Computed values

Compound  Symmetry  Case  Method  Work function Φ [eV]
CuMg5  -  (10-10) surface slab, thickness ≈ 9 Å, indexed as {11-20} in the underlying hexagonal cell  PBEsol+D3(BJ)  3.53
PuRh3(111) surface  #221  t_film = 6.8 Å  PBEsol  4.13